First-principles data

ωB97M-V/SMD//B3LYP-D4 with no outer waters predicts that [Zn(C$_6$H$_6$O$_7$)(H$_2$O)$_3$](aq) (octahedral, singlet, ligand bound by 1 alcohol OH and 2 carboxyl O, protonated at carboxyl O and coordinated alcohol O; ligand, in any protonation state: citrate) has a lowest Wiberg bond order from Zn to the ligand's carboxyl O of 0.12, a highest Wiberg bond order from Zn to the ligand's carboxyl O of 0.13, a Wiberg bond order from Zn to the ligand's alcohol OH of 0.09, a lowest Wiberg bond order from Zn to water of 0.10 and a highest Wiberg bond order from Zn to water of 0.11.
ωB97M-V/SMD//B3LYP-D4 with no outer waters gives Zn(C$_2$O$_4$)$_2$(H$_2$O)²⁻ (aq) (trigonal bipyramidal, singlet, ligand bound by 4 carboxyl O; ligand, in any protonation state: oxalate) a lowest Wiberg bond order from Zn to the ligand's carboxyl O of 0.13, a highest Wiberg bond order from Zn to the ligand's carboxyl O of 0.14 and a Wiberg bond order from Zn to water of 0.11.